When Cl located at the Σ5 (001) twist grain boundary of bcc Mo (X_Mo substitutional at the GB, distance to GB plane 0.4 Å, one X atom per 0.99 nm²) is calculated with r2SCAN (remark: this method missed its lab check), the E_seg relative to a substitutional site in bulk Mo (negative if bound) is -2.04 eV.